formula & symmetry & system & theory & remark & result \\
\hline
hafnium oxide (HfO₂) & P4₂/nmc & Moᵢ, in the growth that favours it most, with chemical potentials relative to the elements of 0 eV for Mo & r²SCAN with HSE06 band edges & a lower state may be missing; not checked against measurements & formation energy in the +2 charge state with the Fermi level at the valence band maximum -2.81 eV; formation energy in the +1 charge state with the Fermi level at the valence band maximum 1.58 eV; formation energy in the 0 charge state with the Fermi level at the valence band maximum 6.19 eV; defect formation enthalpy with the Fermi energy at midgap 3.56 eV \\
C & Fd-3m & interstitial Ru, with the pure elements as reservoirs & DFT-HSE06 & a lower state may be missing; a hybrid suits this metal reservoir poorly; not checked against measurements & formation energy in the +2 charge state with the Fermi level at the valence band maximum 16.00 eV \\
GeSi3 & P-4m2 & Pb on Si's site, an ordered alloy, on the 2g site with 2 Si + 2 Ge neighbours at a mean 2.38 Å, in the growth that favours it most, with chemical potentials relative to the elements of 0 eV for Pb and 0 eV for Si & r²SCAN with HSE06 band edges & not checked against measurements & formation energy in the 0 charge state with the Fermi level at the valence band maximum 1.18 eV; defect formation enthalpy with the Fermi energy at midgap 1.18 eV \\
HZO (HfZrO₄) & P1̄ & Cr_Zr, an ordered alloy, in the growth that favours it most, with chemical potentials relative to the elements of -4.49 eV for Cr and -9.04 eV for Zr & r²SCAN with HSE06 band edges & not checked against measurements & formation energy in the +2 charge state with the Fermi level at the valence band maximum -0.49 eV; formation energy in the +1 charge state with the Fermi level at the valence band maximum 0.35 eV; formation energy in the 0 charge state with the Fermi level at the valence band maximum 1.57 eV; formation energy in the -1 charge state with the Fermi level at the valence band maximum 3.41 eV; formation energy in the -2 charge state with the Fermi level at the valence band maximum 8.08 eV; defect formation enthalpy with the Fermi energy at midgap 0.72 eV \\
A-type lanthanum oxide & - & Ruᵢ, in the growth that favours it most, with chemical potentials relative to the elements of 0 eV for Ru & r²SCAN with HSE06 band edges & a lower state may be missing; not checked against measurements & formation energy in the +3 charge state with the Fermi level at the valence band maximum -3.73 eV; formation energy in the +2 charge state with the Fermi level at the valence band maximum -2.04 eV; formation energy in the +1 charge state with the Fermi level at the valence band maximum 1.35 eV; formation energy in the 0 charge state with the Fermi level at the valence band maximum 5.18 eV; defect formation enthalpy with the Fermi energy at midgap 3.24 eV \\
macedonite (lead titanate) & - & Hf_Ti, in the growth that favours it most, with chemical potentials relative to the elements of -6.42 eV for Hf and -5.26 eV for Ti & r²SCAN with HSE06 band edges & not checked against measurements & formation energy in the 0 charge state with the Fermi level at the valence band maximum 0.35 eV; defect formation enthalpy with the Fermi energy at midgap 0.35 eV \\
zinc-blende aluminum phosphide & F4̄3m & Ge_P, in the growth that favours it most, with chemical potentials relative to the elements of 0 eV for Ge and -1.49 eV for P & r²SCAN with HSE06 band edges & not checked against measurements & formation energy in the +3 charge state with the Fermi level at the valence band maximum 1.48 eV; formation energy in the +1 charge state with the Fermi level at the valence band maximum 0.86 eV; formation energy in the 0 charge state with the Fermi level at the valence band maximum 1.27 eV; formation energy in the -1 charge state with the Fermi level at the valence band maximum 2.24 eV; defect formation enthalpy with the Fermi energy at midgap 1.10 eV \\
rutile titanium dioxide & - & Nb_Ti, in the growth that favours it most, with chemical potentials relative to the elements of -1.17 eV for Nb and -2.73 eV for Ti & r²SCAN with HSE06 band edges + a polaron self-interaction correction & not checked against measurements & formation energy in the 0 charge state with the Fermi level at the valence band maximum 0.17 eV \\
3C-silicon carbide & F4̄3m & Alᵢ, in the growth that favours it most, with chemical potentials relative to the elements of 0 eV for Al & r²SCAN with HSE06 band edges & a lower state may be missing; an unsure finite-size correction; not checked against measurements & formation energy in the +3 charge state with the Fermi level at the valence band maximum 1.04 eV; defect formation enthalpy with the Fermi energy at midgap 4.38 eV \\
InAl₇N₈ & Cm & Ag_Al, an ordered alloy, on the 2a site with 4 N neighbours at a mean 1.91 Å, with chemical potentials relative to the elements of -0.19 eV for Ag and -3.06 eV for Al & r²SCAN with HSE06 band edges & not converged with the cell's size; not checked against measurements & formation energy in the -2 charge state with the Fermi level at the valence band maximum 9.08 eV \\
indium gallium zinc oxide (ZnInGaO₄) & R3m & Sc_In, in the growth that favours it most, with chemical potentials relative to the elements of -8.01 eV for Sc and -2.98 eV for In & r²SCAN with HSE06 band edges & not checked against measurements & formation energy in the 0 charge state with the Fermi level at the valence band maximum 0.34 eV; defect formation enthalpy with the Fermi energy at midgap 0.34 eV \\
rock-salt magnesium oxide & - & Au_Mg, in the growth that favours it most, with chemical potentials relative to the elements of 0 eV for Au and -4.85 eV for Mg & r²SCAN with HSE06 band edges & not checked against measurements & formation energy in the +2 charge state with the Fermi level at the valence band maximum -0.48 eV; formation energy in the +1 charge state with the Fermi level at the valence band maximum 0.94 eV; formation energy in the 0 charge state with the Fermi level at the valence band maximum 3.55 eV; formation energy in the -1 charge state with the Fermi level at the valence band maximum 7.13 eV; formation energy in the -2 charge state with the Fermi level at the valence band maximum 13.70 eV; defect formation enthalpy with the Fermi energy at midgap 3.55 eV \\
rhombohedral germanium telluride & - & B_Ge, in the growth that favours it most, with chemical potentials relative to the elements of 0 eV for B and -0.08 eV for Ge & r²SCAN+rVV10 with HSE06 band edges & not checked against measurements & formation energy in the +1 charge state with the Fermi level at the valence band maximum 1.88 eV; formation energy in the 0 charge state with the Fermi level at the valence band maximum 2.23 eV; formation energy in the -1 charge state with the Fermi level at the valence band maximum 2.89 eV; defect formation enthalpy with the Fermi energy at midgap 2.23 eV \\
wurtzite BeO & P63mc & vanadium (V, which isn't a vacancy) on Be's site, in the growth that favours it most, with chemical potentials relative to the elements of -0.08 eV for V and -1.49 eV for Be & r²SCAN with HSE06 band edges & not checked against measurements & formation energy in the +2 charge state with the Fermi level at the valence band maximum -4.34 eV; formation energy in the +1 charge state with the Fermi level at the valence band maximum -2.06 eV; formation energy in the 0 charge state with the Fermi level at the valence band maximum 3.35 eV; formation energy in the -1 charge state with the Fermi level at the valence band maximum 10.89 eV; formation energy in the -2 charge state with the Fermi level at the valence band maximum 19.64 eV; defect formation enthalpy with the Fermi energy at midgap 2.73 eV \\
In4AsP3 & P-43m & interstitial Zn, an ordered alloy, in the growth that favours it most, with chemical potentials relative to the elements of 0 eV for Zn & r²SCAN+rVV10 with HSE06 band edges & a lower state may be missing; not checked against measurements & formation energy in the +2 charge state with the Fermi level at the valence band maximum -0.01 eV; formation energy in the +1 charge state with the Fermi level at the valence band maximum 1.04 eV; defect formation enthalpy with the Fermi energy at midgap 1.14 eV \\
trigonal tellurium & P3₁21 & Cuᵢ, in the growth that favours it most, with chemical potentials relative to the elements of -0.14 eV for Cu & r²SCAN+rVV10 with HSE06 band edges & an unsure finite-size correction; a lower state may be missing; not checked against measurements & formation energy in the +1 charge state with the Fermi level at the valence band maximum 0.49 eV; formation energy in the -1 charge state with the Fermi level at the valence band maximum 2.01 eV; defect formation enthalpy with the Fermi energy at midgap 0.80 eV \\
tantalum(V) nitride (Ta₃N₅) & Cmcm & As_Ta, on the 8f site with 6 N neighbours at a mean 2.09 Å, with chemical potentials relative to the elements of 0 eV for As and -1.68 eV for Ta & r²SCAN with HSE06 band edges & not checked against measurements & formation energy in the +3 charge state with the Fermi level at the valence band maximum 2.30 eV; formation energy in the +2 charge state with the Fermi level at the valence band maximum 3.69 eV; formation energy in the -1 charge state with the Fermi level at the valence band maximum 6.18 eV \\
alpha-tin monoxide & P4/nmm & Cl_O, in the growth that favours it most, with chemical potentials relative to the elements of -1.82 eV for Cl and -2.93 eV for O & r²SCAN+rVV10 with HSE06 band edges + a hydrogenic model with r²SCAN's band mass & an unsure finite-size correction; not converged with the cell's size; not checked against measurements & formation energy in the 0 charge state with the Fermi level at the valence band maximum 2.38 eV \\
diamond cubic silicon & - & Liᵢ, in the growth that favours it most, with chemical potentials relative to the elements of -0.42 eV for Li & r²SCAN with HSE06 band edges & a lower state may be missing; not checked against measurements & formation energy in the +1 charge state with the Fermi level at the valence band maximum -0.20 eV; defect formation enthalpy with the Fermi energy at midgap 0.37 eV \\
cubic yttrium oxide & Ia3̄ & Ag_Y, on the 8a site with 6 O neighbours at a mean 2.28 Å, in the growth that favours it most, with chemical potentials relative to the elements of 0 eV for Ag and -8.04 eV for Y & r²SCAN with HSE06 band edges & not checked against measurements & formation energy in the +2 charge state with the Fermi level at the valence band maximum 0.35 eV; formation energy in the +1 charge state with the Fermi level at the valence band maximum 1.20 eV; formation energy in the 0 charge state with the Fermi level at the valence band maximum 2.46 eV; formation energy in the -1 charge state with the Fermi level at the valence band maximum 4.50 eV; formation energy in the -2 charge state with the Fermi level at the valence band maximum 7.15 eV; formation energy in the -3 charge state with the Fermi level at the valence band maximum 12.96 eV \\
Pb2ZrTiO6 & R3m & N on O's site, on the 9b site with 1 Zr + 1 Ti + 1 Pb neighbours at a mean 2.19 Å, with the pure elements as reservoirs & DFT-HSE06 & an unsure finite-size correction; not checked against measurements & formation energy in the +5 charge state with the Fermi level at the valence band maximum -1.47 eV \\
cuprous oxide (Cu₂O) & Pn3̄m & N_O, in the growth that favours it most, with chemical potentials relative to the elements of -1.03 eV for N and -1.57 eV for O & r²SCAN with HSE06 band edges & not checked against measurements & formation energy in the 0 charge state with the Fermi level at the valence band maximum 2.98 eV; formation energy in the -1 charge state with the Fermi level at the valence band maximum 3.22 eV; defect formation enthalpy with the Fermi energy at midgap 2.21 eV \\
molybdenite (molybdenum disulfide) & P6₃/mmc & Ce_Mo, with the pure elements as reservoirs & DFT-HSE06 & not converged with the cell's size; a lower state may be missing; a hybrid suits this metal reservoir poorly; not checked against measurements & formation energy in the 0 charge state with the Fermi level at the valence band maximum 0.59 eV \\
monoclinic zirconia & - & Sr_Zr, in the growth that favours it most, with chemical potentials relative to the elements of -5.67 eV for Sr and -9.04 eV for Zr & r²SCAN with HSE06 band edges + a polaron self-interaction correction & not checked against measurements & formation energy in the -1 charge state with the Fermi level at the valence band maximum 5.37 eV \\
diamond-cubic germanium & - & Fe_Ge, in the growth that favours it most, with chemical potentials relative to the elements of -0.11 eV for Fe and 0 eV for Ge & r²SCAN with HSE06 band edges & an unsure finite-size correction; not checked against measurements & formation energy in the 0 charge state with the Fermi level at the valence band maximum 2.17 eV; formation energy in the -1 charge state with the Fermi level at the valence band maximum 2.39 eV; formation energy in the -2 charge state with the Fermi level at the valence band maximum 3.11 eV; defect formation enthalpy with the Fermi energy at midgap 2.01 eV \\
hexagonal cadmium sulfide & - & Oᵢ, in the growth that favours it most, with chemical potentials relative to the elements of -1.98 eV for O & r²SCAN+rVV10 with HSE06 band edges & a lower state may be missing; not checked against measurements & formation energy in the +1 charge state with the Fermi level at the valence band maximum 1.49 eV; formation energy in the 0 charge state with the Fermi level at the valence band maximum 2.05 eV; formation energy in the -1 charge state with the Fermi level at the valence band maximum 4.75 eV; formation energy in the -2 charge state with the Fermi level at the valence band maximum 6.27 eV; defect formation enthalpy with the Fermi energy at midgap 2.05 eV \\
ferroelectric LiTaO3 & R3c & In on Li's site, in the growth that favours it most, with chemical potentials relative to the elements of 0 eV for In and -2.22 eV for Li & r²SCAN with HSE06 band edges + a polaron self-interaction correction & not checked against measurements & formation energy in the +1 charge state with the Fermi level at the valence band maximum -1.70 eV \\
galena (PbS) & Fm-3m & interstitial Ta, in the growth that favours it most, with chemical potentials relative to the elements of -1.4 eV for Ta & r²SCAN+rVV10 with HSE06 band edges + a hydrogenic model with r²SCAN's band mass & a lower state may be missing; not checked against measurements & formation energy in the +4 charge state with the Fermi level at the valence band maximum 1.29 eV; formation energy in the +3 charge state with the Fermi level at the valence band maximum 2.08 eV; formation energy in the +2 charge state with the Fermi level at the valence band maximum 2.88 eV; formation energy in the +1 charge state with the Fermi level at the valence band maximum 3.68 eV; formation energy in the 0 charge state with the Fermi level at the valence band maximum 4.48 eV \\
zinc-blende ZnTe & - & B_Te, in the growth that favours it most, with chemical potentials relative to the elements of 0 eV for B and -1.07 eV for Te & r²SCAN+rVV10 with HSE06 band edges & not checked against measurements & formation energy in the -1 charge state with the Fermi level at the valence band maximum 4.82 eV; formation energy in the -2 charge state with the Fermi level at the valence band maximum 5.84 eV; defect formation enthalpy with the Fermi energy at midgap 3.51 eV \\
zinc-blende aluminum arsenide & F4̄3m & Crᵢ, in the growth that favours it most, with chemical potentials relative to the elements of -0.02 eV for Cr & r²SCAN with HSE06 band edges & a lower state may be missing; not checked against measurements & formation energy in the +2 charge state with the Fermi level at the valence band maximum 0.46 eV; formation energy in the +1 charge state with the Fermi level at the valence band maximum 0.59 eV; defect formation enthalpy with the Fermi energy at midgap 1.64 eV \\
zinc-blende indium antimonide & - & Naᵢ, in the growth that favours it most, with chemical potentials relative to the elements of -0.75 eV for Na & r²SCAN+rVV10 with HSE06 band edges & an unsure finite-size correction; a lower state may be missing; not checked against measurements & formation energy in the +1 charge state with the Fermi level at the valence band maximum -0.12 eV; defect formation enthalpy with the Fermi energy at midgap 0.06 eV \\
zircon-type ZrSiO₄ & - & Ir_Zr, in the growth that favours it most, with chemical potentials relative to the elements of -0.66 eV for Ir and -9.29 eV for Zr & r²SCAN with HSE06 band edges & not checked against measurements & formation energy in the +2 charge state with the Fermi level at the valence band maximum 1.19 eV; formation energy in the +1 charge state with the Fermi level at the valence band maximum 2.01 eV; formation energy in the 0 charge state with the Fermi level at the valence band maximum 3.94 eV; formation energy in the -1 charge state with the Fermi level at the valence band maximum 6.64 eV; formation energy in the -2 charge state with the Fermi level at the valence band maximum 11.67 eV; formation energy in the -3 charge state with the Fermi level at the valence band maximum 16.61 eV \\